formula; case; theory; remark; base-10 logarithm of the per-site net rate in s⁻¹ at 150 °C, assuming no competing reactions; base-10 logarithm of the per-site net rate in s⁻¹ at 250 °C, assuming no competing reactions; base-10 logarithm of the per-site net rate in s⁻¹ at 350 °C, assuming no competing reactions
amorphous SiO2 with 4.1 OH/nm²; "reaction Ru(tmm)(CO)3 → Ru(tmm)(CO)2* + CO (Ru(tmm)(CO)3 = tricarbonyl(trimethylenemethane)ruthenium) at a full inhibitor layer of 2,2,6,6-tetramethyl-3,5-heptanedione (enol) (bound by Hthd + OH* → C11H19O2* + H2O; 1.4 per nm²), less one molecule per cell,, lateral cell area 1.45 nm², under 10 Pa of gas"; transition-state theory on HSE06-D3(BJ)//r²SCAN+rVV10; "not checked against measurements; from a constrained structure, not a true saddle; one patch of a glass that a learned potential made; the constraint may raise the top; the slab has a lower form; with estimated vibrations"; -20.0; -16.5; -14.1